DFT results

Crystal	Symmetry	Case	Functional	Remark	Result
Hf₂Ta₂AlC₃	P6₃/mmc, No. 194	Zr at the Hf position, doped with 6.25% zirconium	DFT (r2SCAN)	-	N(E) within ~0.4 eV of E_F 0.239 states/eV per atom
ordered Ga₀.₂₅Al₀.₇₅P₀.₅As₀.₅	P4̄m2, No. 115	neutral Al antisite on the As site, 32-site supercell	WC	doubtful: the moment doesn't fit the electron count, so bands are partly filled on this k-mesh	net spin magnetic moment per cell 0.626 Bohr magnetons; largest local magnetic moment (spin contribution) 0.078 Bohr magnetons
Cs₂UI₄Br₂	I4/mmm, No. 139	-	DFT (r2SCAN)	-	largest local magnetic moment (spin contribution) 2.115 Bohr magnetons
La₂Ni₂Ga(0 1 0) slab	C2/c, No. 15	5.5-Å-thick slab	DFT (PBEsol)	-	surface energy 1.1 J/m²
SrScCuTe₃	Cmcm, No. 63	-	SCAN+rVV10	-	calculated band-gap energy 0.5 eV
ordered KTa₀.₇₅Nb₀.₂₅O₃	R3̄m, No. 166	Ca at the K position (site 1 of 2), 1/8 substitution	rMS-RPBEl	-	calculated largest energy gap near the Fermi level 2.321 eV; calculated ε(lowest unoccupied) − ε(highest occupied) 0.000 eV
CuAlSeTe	I2₁2₁2₁, No. 24	Bi at the Se position, 1/8 substitution	DFT (r2SCAN)	-	unit cell dimension a 5.846 angstrom; length of lattice vector b 5.871 angstrom; unit-cell parameter c 11.63 angstrom; average bond length at the dopant site (4 nearest neighbors) 2.654 angstrom; relative change in volume per atom 1.996 %
CrRh₄	I4/m, No. 87	-	PBEsol+SOC	-	N(E) within ~0.2 eV of E_F 1.132 states/eV per atom; largest local magnetic moment (spin contribution) 1.551 Bohr magnetons; maximum absolute site-resolved orbital moment m_orb 0.014 Bohr magnetons
Nb₃Ga₂C	P4₁32, No. 213	W at the Nb position, 1/12 substitution	DFT (PBEsol)	-	substitution energy 1.1 eV
VFeSb	P6₃/mmc, No. 194	-	DFT (r2SCAN)	-	unit cell dimension a 4.400 angstrom; unit-cell parameter c 5.367 angstrom; density 8.434 g cm⁻³; mean nearest-neighbour distance 2.588 angstrom; closest atom–atom distance 2.541 angstrom
Hf₂SnSe₆	C2/m, No. 12	atomically thin sheet, 2 monolayers	mBEEF	-	VBM depth below vacuum 6.3 eV
ordered Cs₀.₇₅Rb₀.₂₅BrF	Amm2, No. 38	-	r²SCAN+D4	-	average electron effective mass 1.57 mₑ
Y₁₀Ga₃As₃	P6̄2m, No. 189	-	hybrid DFT (HSE06)	-	N(E) within ~0.4 eV of E_F 0.453 states/eV per atom; G_VRH 51.52 GPa; E_VRH 124.3 GPa; c11 161.6 GPa; c12 42.12 GPa; c13 30.42 GPa
ordered Ba₀.₇₅Sr₀.₂₅RhCoSn₂	I4mm, No. 107	-	PET-OMat-S (machine-learned potential)	-	highest Gamma-point phonon wavenumber of the calculated cell 198.2 cm^-1; BaRhCoSn₂–SrRhCoSn₂ mixing energy (P4/nmm endmembers as reference) 1.719 meV per atom
Ba₂Pt₂In(0 1 0) slab	C2/c, No. 15	9.3-Å-thick slab	PET-MAD-S 1.6 (machine-learned potential)	-	surface energy 0.8 J/m²
ordered Cd₀.₅Hg₀.₅S₀.₂₅Se₀.₇₅	P3m1, No. 156	-	MACE-MPA-0 (machine-learned potential)	-	c44 11.37 GPa; Poisson's ratio (Voigt–Reuss–Hill average) 0.354; longitudinal sound speed in the polycrystalline material 3.049 km s⁻¹; polycrystalline shear wave velocity 1.449 km s⁻¹; θ_D from elastic constants 156.8 K